Computed values

tetragonal Sr2IrPt3Sn4 (P-4m2, no. 115)
functional: r²SCAN
average Bader charge of Sr: 1.44 e
average Bader charge of Ir: -1.01 e
average Bader charge of Pt: -1.32 e
average Bader charge of Sn: 0.52 e